First-principles data

an O vacancy with added NH near the interface of Si4O5N2 on Si(001) (a-Si4O5N2 side of interface 1, d = 0.3 Å) was studied in hybrid DFT (HSE06) (remark: one site in one model; the passivant doesn't stay bonded at the defect; this method missed its lab check), where its A_iso(29Si) of the atom with the highest spin population, q = -1 equals -250.4 MHz.

a three-coordinated Si dangling-bond site (all three neighbours Si) near the interface of HfO2/SiO2 on a Si(001) substrate (0.6 Å below the upper SiO2/Si(001) interface (interface 1), in the Si) was studied in hybrid DFT (HSE06) (remark: one site in one model; this method missed its lab check), where its A_iso(29Si) of the atom with the highest spin population, q = 0 equals -263.8 MHz.

near-interface V_O for SiO2 on the polar c-plane faces of 4H-SiC (C-face (000-1) 4H-SiC/a-SiO2 interface 2, site 3.8 Å into the SiO2, bonded to 2 Si) was studied in hybrid DFT (HSE06) (remark: one site in one model; this method missed its lab check), where its A_iso(29Si) of the atom with the highest spin population, q = +1 equals -1201.7 MHz.

near-interface V_O, monoclinic HfO2(001) on amorphous SiO2 (interface 2, depth 3.5 Å into a-SiO2, 2 silicon neighbors) was studied in hybrid DFT (HSE06) (remark: one site in one model; this method missed its lab check), where its A_iso(29Si) of the atom with the highest spin population, q = +1 equals -401.7 MHz.

an N vacancy near the interface of SiO2 on Si3N4 (3.6 Å into the amorphous Si3N4 from interface 2, at a site bonded to 3 Si) was studied in hybrid DFT (HSE06) (remark: one site in one model; this method missed its lab check), where its A_iso(29Si) of the atom with the highest spin population, q = -2 equals -120.5 MHz.

A Si dangling bond (backed by three Si, a centre of the Pb family) near the interface of SiO2 on Si(001) under 1.5% biaxial tension (depth in Si = 0.9 Å, relative to interface 1) was studied in hybrid DFT (HSE06) (remark: one site in one model; this method missed its lab check), where its A_iso(29Si) of the atom with the highest spin population, q = 0 equals -274.7 MHz.

a Si vacancy near the interface of pseudomorphic Si0.75Ge0.25 on Si(001) (0.7 Å into the Si0.75Ge0.25 from interface 1, at a site bonded to 1 Ge + 3 Si) was studied in hybrid DFT (HSE06) (remark: one site in one model; this method missed its lab check), where its A_iso(29Si) of the atom with the highest spin population, q = +1 equals -265.0 MHz.

interstitial H near the interface of Si3N4 on Si(001) (0.3 Å into the Si from interface 2, bonded to 1 N at charge +1, bonded to 1 N at charge -1) was studied in hybrid DFT (HSE06) (remark: one site in one model; the H stays a proton, with its electrons on the stack's own atoms; this method missed its lab check), where its A_iso(29Si) of the atom with the highest spin population, q = 0 equals -335.7 MHz.

Within hybrid DFT (HSE06), a Si vacancy near the interface of coherently strained Si0.5Ge0.5 on a Si(001) substrate (3.4 Å into Si from interface 1, 4-fold Si-coordinated site) (remark: one site in one model; the defect moves or rebonds away from this site; this method missed its lab check) is found to have an A_iso(29Si) of the atom with the highest spin population, q = -1 of -306.8 MHz.

an O vacancy near the interface of orthorhombic Hf0.5Zr0.5O2(100) on amorphous SiO2 (1.9 Å into the amorphous SiO2 from interface 1, at a site bonded to 2 Si) was studied in hybrid DFT (HSE06) (remark: one site in one model; this method missed its lab check), where its A_iso(29Si) of the atom with the highest spin population, q = +1 equals -1243.5 MHz.

Within hybrid DFT (HSE06), an O vacancy near the interface of SiO2 on a Si0.75Ge0.25(001) layer strained to the Si lattice (interface 2, depth 0.7 Å into a-SiO2, 2 silicon neighbors) (remark: one site in one model; this method missed its lab check) is found to have an A_iso(29Si) of the atom with the highest spin population, q = +1 of -409.3 MHz.

a Si vacancy with added H near the interface of HfO2/SiO2 on Si0.75Ge0.25(001) strained to Si (distance into Si0.75Ge0.25 from interface 1: 3.1 Å (upper (001) face of Si0.75Ge0.25, SiO2 overlayer)) was studied in hybrid DFT (HSE06) (remark: one site in one model; this method missed its lab check), where its A_iso(29Si) of the atom with the highest spin population, q = -2 equals -585.7 MHz.